Computed values

According to Stillinger-Weber (force field), Cd2Zn3SSe4 [C2] has a lowest zone-center optical phonon frequency (negative if imaginary) of 100.4 1/cm.

At the DFT-HSE06 level, a thin (0001)-oriented layer of Zn6AgAu8 (around 11 Å in thickness, indices relative to the ordered structure's axes, outermost Au exchanged for Pd) shows a calculated E_gap of 0.00 eV.

According to optPBE-vdW, the point defect Hf_Ta in NbTaK2O6 [Cm] (substitution level 1/4) (remark: doubtful: it includes the strain energy of another functional's geometry) has a substitution energy of 0.32 eV.

According to r2SCAN+rVV10, the (010) surface of Pt3FeV2 [Cmmm] (11.3 Å thin film) (remark: not the ground state; doubtful: the cells may be in different spin or electronic states, so their differences needn't come from the stated change) has a work function Φ of 4.64 eV.

At the DFT-PBEsol level, the point defect N_O in IrBa2O4 [P4/mmm] (substitution level 1/16) (remark: not the ground state; doubtful: the moment doesn't fit the electron count, so bands are partly filled on this k-mesh) shows a density of states N(E) averaged over approximately EF ± 0.4 eV of 0.406 states/eV per atom, a spin polarization near EF of -17.27 %, a total spin moment per cell of 8.617 μ_B and a maximum spin magnetic moment on a single atom of 1.202 μ_B.

At the SG4 level, the (100) surface of ZnMgSrGe2 [I-4m2] (6.6 Å thin film) shows a work function Φ of 3.71 eV.

According to DFT-r2SCAN, ZnCP2 [I-42d] has an effective mass of electrons of 0.61 m_e.

According to WC, the (001) surface of PtRhSr4 [C2/c] (5.6 Å thin film) (remark: doubtful: it includes the strain energy of another functional's geometry) has a surface energy σ of 0.59 J m⁻².